* Y2MgGa2 (space group P4/mbm), (100) surface: DFT-PBE surface energy 1.20 J/m2